We ran ωB97M-V/SMD//B3LYP-D4 on the third transition state in the aqueous cleavage of the Si-O bond of SiF3-OB(OH)2 (a cluster model of borosilicate glass) by water (helped by H3PO4) (3 further explicit waters, etchant at 1 mol/L, associative path; at this point: H transfer) and found that its Si-O Wiberg bond order (bond to the leaving group) is 0.44, its intrinsic atomic orbital charge on the central Si is 2.03 e and its intrinsic atomic orbital charge on the leaving O is -0.78 e.